Calculated properties

formula & space group & case & theory & remark & relaxation energy (charge 0, from the geometry of charge -1) [eV] & relaxation energy (charge -1, from the geometry of charge 0) [eV] \\
\hline
HfSiO4 & I41/amd & interstitial H, net spin 1 μB at charge 0 and 0 μB at charge -1 & HSE06 & one charge is never the lowest (negative U); such values missed their lab check & 1.98 & 2.53 \\